formula  space group  system  functional  remark  result
hexagonal TaCo₃  P6₃/mmc  (0001)-oriented surface, film thickness 8.2 Å  HSEsol  -  work function 4.75 eV
ZrIrPt2  P4/mmm  neutral Pt vacancy, 32-atom cell, from the pure elements  DFT (PBEsol)  -  formation energy 2.71 eV
hexagonal CaLaPt₂Ni₆B₂  P6/mmm  neutral La-on-Pt antisite (LaPt), 36-atom supercell, referenced to the pure elements  PET-OMat-S (machine-learned potential)  -  formation energy 0.74 eV
γ-InSe  -  Au-on-Se substitution (AuSe) (site 2 of 2), substitution level 1/14  r²SCAN+D3(BJ)  -  lattice constant a 4.018 Å; lattice constant c 24.72 Å; mean distance from the doped site to its 3 nearest neighbours 2.737 Å; change in volume per atom -2.863 %
monoclinic CoMnVS₄  Cm  -  DFT (PBEsol)  -  bulk modulus 130 GPa
monoclinic Cs₂HfCl₄Br₂  C2/m  (100)-oriented surface, film thickness 12.7 Å  HISS+SOC  -  ionization energy 7.35 eV
orthorhombic Mg₈AuAl₂  Immm  (001)-oriented surface, film thickness 21.4 Å  DFT (PBEsol)  -  surface energy 0.78 J/m2
CaMgPO4F  C2/c  neutral Ca vacancy, 32-atom cell  r2SCAN meta-GGA  -  theoretical widest gap near the Fermi level 6.396 eV; theoretical gap between filled and empty levels 0.075 eV
orthorhombic ScIn₂N₃  Immm  (010)-oriented surface, film thickness 4.6 Å  HSE06 hybrid DFT  -  theoretical smallest direct gap 1.470 eV
orthorhombic Ta₂Ti₃C₅  Immm  -  r²SCAN+D3(BJ)-ATM  -  density of states within about 0.2 eV of the Fermi level 0.268 states/eV per atom
hexagonal HfPdSi  P6̄2m  (101̄0)-oriented surface, film thickness 7.6 Å  PET-OMat-S (machine-learned potential)  -  surface energy 1.78 J/m2
orthorhombic SrSnO₃  C222₁  Cl-on-O substitution (ClO) (site 1 of 4), substitution level 1/24  HSE06 hybrid DFT  doubtful: it includes the strain energy of another functional's geometry  substitution energy 3.63 eV